Calculated properties

ruthenium deposition on the (0001) face of ruthenium by thermal ALD with (η5-C5H5)Ru(CO)2(CH3), O2 and CH3OH dosed in that order (doses: 10 Pa for 2 s then 100 Pa for 10 s then 100 Pa for 10 s, with 5 s purges) was studied in a mean-field microkinetic model on RPBE//rev-vdW-DF2 (worse than guessing on published processes) (remark: this model missed its lab check; the model has no sink for the precursor's carbon, so any that stays limits growth; no growth of Ru, with solid RuO2 favoured; that may be false, as this functional puts deposition too far uphill), where its net Ru atom uptake per ALD cycle at 100 °C equals 0.00 atoms/nm² and its net Ru atom uptake per ALD cycle at 200 °C equals 0.00 atoms/nm².